Simulation summary

Within r2SCAN molecular dynamics, the recoil ejection of SiCl from the surface of Si(100)-(2×1) surface with one OH and one H per dimer (all OH on one side of the dimer row) after substitution of Cl for OH at 0.8 sites/nm² (single trajectory, recoil energy 10.16 eV, whole SiCl group kicked along the outward surface normal, 3 Si–Si bonds to the surface, group's Si atom 2.10 Å below the topmost atom, 1.18 nm² cell, 0 K) is found to have a restoring force on the SiCl group at t = 10.3 fs of 3.64 eV/Å, a restoring force on the SiCl group at t = 19.3 fs of 4.67 eV/Å, a restoring force on the SiCl group at t = 31.3 fs of 4.05 eV/Å, a restoring force on the SiCl group at t = 46.3 fs of 2.45 eV/Å, a restoring force on the SiCl group at t = 62.8 fs of 1.84 eV/Å and a restoring force on the SiCl group at t = 85.3 fs of 1.42 eV/Å.